First-principles data

Q: What does HSE06 give for Pt on Si's site with added H near the interface of SiO2 on Si0.75Ge0.25(001) strained to Si (3.4 Å into the Si0.75Ge0.25 from interface 1) (remark: one site in one model; shallow levels aren't counted)?
A: The stable charge state at the VBM of Si0.75Ge0.25 is 0.00 e and the most stable defect charge when the Fermi energy is at the bottom of the Si0.75Ge0.25 conduction band is -1 e.